First-principles data

Formula; Symmetry; Case; Method; Remark; Result
4H-SiC; P63mc; Ge on Si's site next to interstitial H, on the quasi-cubic site of Si, net spin 1 μB at charge 0 and 0 μB at charge -1; DD-r²SCAN; "one charge is never the lowest (negative U); the pair isn't bound at some charges; such barriers missed their lab check, and real ones can be far lower"; "classical capture barrier from the configuration-coordinate curves (electron capture at charge 0) 0.94 eV; Marcus capture barrier (electron capture at charge 0) 0.80 eV; Marcus capture barrier (hole capture at charge -1) 0.16 eV"
diamond cubic Si; Fd-3m; pair made of a substitutional platinum atom and oxygen in an interstitial position (Pt(Si)–O(i)), net spin moment: 1 μB for charge +1, 0 μB for charge 0; DFT (r2SCAN); "one charge would lose its carrier to a band; from an extrapolated curve; such barriers missed their lab check, and real ones can be far lower"; classical capture barrier from the configuration-coordinate curves (electron capture at charge +1) 1.17 eV
m-HfO2; -; pair made of a barium dopant on a hafnium site and an oxygen-site vacancy (BaHf–VO), O site type: 3 × Hf at mean 2.08 Å, spin polarization 0 μB at q = 0 and 1 μB at q = -1; DD-r²SCAN; such barriers missed their lab check, and real ones can be far lower; "classical capture barrier from the configuration-coordinate curves (electron capture at charge 0) 0.00 eV; Marcus capture barrier (electron capture at charge 0) 0.00 eV"
monoclinic Ga2O3; -; pair made of a calcium dopant on a gallium site and a gallium-site vacancy (CaGa–VGa), at Ga sites with 4 O neighbors (average 1.84 Å) and 6 O neighbors (average 2.00 Å), spin moment 1 μB in the -1 charge state and 0 μB in the -2 charge state; HISS; "one charge is never the lowest (negative U); such barriers missed their lab check, and real ones can be far lower"; "classical capture barrier from the configuration-coordinate curves (electron capture at charge -1) 0.03 eV; Marcus capture barrier (electron capture at charge -1) 0.02 eV"
rutile (TiO2); -; rhodium dopant on a titanium site (RhTi), total magnetization 2 μB (charge +1) and 1 μB (charge 0), defect in a metastable atomic configuration at charges +1 and 0; DFT (r2SCAN); "depends on the cell's size; such barriers missed their lab check, and real ones can be far lower"; "classical capture barrier from the configuration-coordinate curves (electron capture at charge +1) 0.66 eV; Marcus capture barrier (electron capture at charge +1) 0.68 eV"